{"formula": "aqueous [SnF2(H2O)4]²⁺", "case": "octahedral, singlet", "xc": "B3LYP-D4/C-PCM with 12 explicit outer waters", "mean bond length from Sn to F [Å]": 1.998, "mean bond length from Sn to water [Å]": 2.087, "number of hydrogen bonds donated to the outer waters": 8, "number of hydrogen bonds accepted from the outer waters": 2}
{"formula": "[SnF3(OH)(H2O)2] (solvent: water)", "case": "singlet state, octahedral geometry", "xc": "B3LYP-D4/C-PCM with 12 explicit outer waters", "mean bond length from Sn to F [Å]": 2.009, "mean bond length from Sn to hydroxide [Å]": 2.010, "mean bond length from Sn to water [Å]": 2.124, "number of hydrogen bonds donated to the outer waters": 4, "number of hydrogen bonds accepted from the outer waters": 4}
{"formula": "aqueous [SnF2(H2O)]", "case": "trigonal pyramidal, singlet", "xc": "B3LYP-D4/C-PCM with 12 explicit outer waters", "mean bond length from Sn to F [Å]": 2.093, "mean bond length from Sn to water [Å]": 2.211, "number of hydrogen bonds donated to the outer waters": 2, "number of hydrogen bonds accepted from the outer waters": 3}